Calculated properties

Task: estimate the PET-OMat-S (machine-learned potential) result for GaCoBa2 (R3m) (+1% uniaxial strain along [11-20], other dimensions held).
Answer: E_strain 0.359 meV/atom and tension-positive uniaxial stress 0.312 GPa